bare (110)-oriented tungsten surface, ordered monolayer of the carboxylic acid C9H18O2 (R-COOH → RCOO* + ½ H2, R = octyl), 4.72 molecules per nm², 1 per cell by r2SCAN+rVV10 on rev-vdW-DF2 geometries (remark: not checked against measurements; a carboxylate has bent over, and binds through its carbon too) => monolayer formation energy per molecule from the uncoated substrate and the vapor (negative values favorable) -2.96 eV
gas-phase ion-pair formation e⁻ + TiCpBr2 → TiCpBr⁺ + Br⁻ + e⁻ by CCSD(T)//ωB97X-D3(BJ) (remark: not checked against measurements; some of this molecule's thresholds have a large triples correction) => 0 K thermochemical limit for the reaction 7.41 eV
monoclinic Ga2O3, defect pair of Be at the Ga position and Si at the Ga position (Be_{Ga}–Si_{Ga}), in its lowest form at each charge by HSE06 (remark: the supercell may bias an open shell's anisotropy; its two charges lie on unlike sites or axes; not checked against measurements) => ε(+1/0) − E_VBM at ΔV/V = -1.5% (hydrostatic) 0.809 eV, ε(+1/0) − E_VBM at ΔV/V = +1.5% (hydrostatic) 0.874 eV, CTL (+1/0) referenced to the valence band edge, -2% in-plane biaxial strain on (001) 0.895 eV, CTL (+1/0) referenced to the valence band edge, +2% in-plane biaxial strain on (001) 0.685 eV, thermodynamic transition level ε(+1/0) relative to the valence band maximum, uniaxial stress along [100] giving -1% strain 0.863 eV, thermodynamic transition level ε(+1/0) relative to the valence band maximum, uniaxial stress along [100] giving +1% strain 0.813 eV
corundum (Al2O3), defect pair of Ga at the Al position and Zn at the Al position (Ga_{Al}–Zn_{Al}), charge -1 by r2SCAN (remark: such values missed their lab check) => O 1s XPS binding energy shift from the pristine host (initial-state approximation, one atom 1.4 Å away from the defect center) -0.64 eV, O 1s XPS binding energy shift from the pristine host (initial-state approximation, one atom 1.5 Å away from the defect center) -0.67 eV, O 1s XPS binding energy shift from the pristine host (initial-state approximation, one atom 2.3 Å away from the defect center) -0.38 eV, O 1s XPS binding energy shift from the pristine host (initial-state approximation, one atom 2.4 Å away from the defect center) -0.89 eV, initial-state O 1s ΔBE referenced to the defect-free host (1 atom, distance to defect center 2.6 Å, algebraic minimum over 2 nonequivalent sites at that distance) -0.67 eV, initial-state ΔEB(O 1s) w.r.t. perfect crystal (one atom at r = 2.6 Å from defect center, higher-valued of 2 site types at this r) -0.16 eV
silanol-terminated SiO2(101) in the α-cristobalite structure, αOH = 4.9 OH/nm² (single silanols only), reaction O-ZnMe* + O3 → O-Zn(OOOMe)* (oxidant's insertion; following O-H* + ZnMe2 → O-ZnMe* + CH4; the grafted Zn is bonded to one O of the surface), 1.63 nm² cell by HSE06-D3(BJ)//r2SCAN+rVV10 (remark: not checked against measurements; a spin crossing wasn't calculated; its electronic state is in doubt; one determinant describes ozone poorly; the surface has already gained unpaired spins) => surface reaction barrier from the adsorbed reactant, E_act 0.18 eV, max(Ej − Ei) over all states i and later states j of the reaction path 0.18 eV
dangling bond on an N atom bonded to three Ga, near the HfO2–GaN(0001) interface, 1.2 Å into the GaN from interface 2, the N face, (000-1), of GaN against HfO2, total charge 0, reaction: N• + H2 → N-H + H by r2SCAN + transition-state theory with a kT/h prefactor (remark: one path at one site in one model; the released atom ends up bonded, not free; not checked against measurements) => log10(k_forward [s⁻¹]), ZPE included, at 125 °C 10.9, log10(k_forward [s⁻¹]), ZPE included, at 400 °C 12.0
bare, unpassivated (110) In0.5Ga0.5As, O atom (bonded to H and O, and to Ga of the surface) of intact adsorbed H2O2, coverage 0.69 per nm² by PBEsol ΔSCF on r2SCAN+rVV10 geometries (remark: not checked against measurements; the alloy is an ordered stand-in; at best metastable, as a reacted form is lower; less sure, as electrons probably drifted into a level that the hole pulls down) => O 1s binding energy shift relative to the O atom bonded to H and O in gas-phase H2O2 -2.48 eV
a-HfO2 with 6.7 OH/nm², etch step *Hf + *OH + HF(g) + NH3(g) → *Hf-F + H2O(g) + NH3(g) (HF turning OH into H2O, with NH3 as the proton's relay), 1.19 nm² cell by r2SCAN+rVV10 (remark: not checked against measurements; a higher saddle may lie on the way; one patch of a glass that a learned potential made; the product is barely a minimum; the saddle covers only a later part of the step; the saddle covers only part of the step) => activation energy of the reverse reaction, measured from the adsorbed products 0.00 eV
cyclo[C(CH2CH3)(SiI3)CHCHCHCH]* dissociating to (EtCp)* + SiI3* on the nickel/silicon-terminated NiSi(010) surface (axes b < a < c) by harmonic transition-state theory on rev-vdW-DF2 (remark: this method missed its lab check on barriers; an adsorbate has partly split; the surface itself rearranges) => log10 of the site-normalized backward rate constant in s⁻¹ at unit coverages, 300 °C -7.1
bare Mo(110), C atom (bonded to 3 H and C; one of 6 alike) of intact adsorbed 2,2,6,6-tetramethyl-3,5-heptanedione (enol), coverage 0.65 per nm² by RPBE ΔSCF on r2SCAN+rVV10 geometries (remark: its lab check passed, but had no case like this) => C 1s core-level binding energy relative to EF (calibrated against one experimental peak) 284.91 eV
gaseous WF6(NHMe2), name: (dimethylamine)hexafluorotungsten by binary-encounter-Bethe (BEB) theory on G0W0 levels//ωB97X-D3(BJ) (remark: not checked against measurements) => σ_max (total electron-impact ionization) 19.1 Å², position of the maximum in the electron ionisation cross-section 102 eV
zinc blende AlN with Si on 8.33% of the cation sites and C on 8.33% of the anion sites, stress-free, one quasi-random Al44Si4C4N44 cell by r2SCAN (remark: not checked against measurements) => cell parameter a 4.370 Å
MoP (P-6m2), Si on P's site, rich limits set by the pure elements or spontaneous vacancies, ignoring other compounds by PBEsol on r2SCAN geometries (remark: not checked against measurements) => solution energy of Si under Mo-rich conditions, relative to bulk Si -0.80 eV, solution energy of Si under P-rich conditions, relative to bulk Si 0.73 eV
BiSbTe3 (P2/m), Cd on Sb's site, an ordered alloy, with the pure elements as reservoirs by HSE06 (remark: an unsure finite-size correction; not checked against measurements) => formation energy (EF = Eg/2) -0.62 eV, most stable charge state with the Fermi level at midgap -1 e, ΔEf(q = -1) with the Fermi energy at the VBM -0.30 eV
amorphous Ga-Zn oxide (Ga:Zn = 1:2), Zn atom (bonded to 5 O; 3.74 Å from the defect) at an O vacancy holding one H (charge -1; as H on metal; the missing O was bonded to 1 Ga and 3 Zn; nearest metals Zn at 1.7 Å, Ga at 1.9 Å, Zn at 1.9 Å, Zn at 2.0 Å and Zn at 3.5 Å) by r2SCAN (remark: such values missed their lab check; a learned potential made the glass; it may ionize in a larger cell; metals trap two of the electrons, and in HSE06 such forms are almost never as stable as charge +1) => C_Q(⁶⁷Zn) 32.4 MHz, electric field gradient asymmetry parameter 0.40
amorphous In-Ga oxide (In:Ga = 1:5), O atom (bonded to 2 In and 2 Ga; 3.54 Å from the defect) at an O vacancy (charge 0; the missing O was bonded to 1 In and 2 Ga; nearest metals Ga at 1.4 Å, In at 1.7 Å, Ga at 2.6 Å, Ga at 3.5 Å and Ga at 3.5 Å) by HSE06 on r2SCAN geometries (remark: such values missed their lab check; a learned potential made the glass; includes a lasting rearrangement of the glass) => ¹⁷O C_Q 3.84 MHz